Calculated properties

formula; space group; system; functional; remark; result
UFe4Al; F-43m; -; rVV10; doubtful; enthalpy of formation -0.11 eV per atom
La2AgAs2O; C2/m; +1.6% uniaxial strain along [001]; GGA-PBEsol; -; average volume per atom 21.7 Å³/atom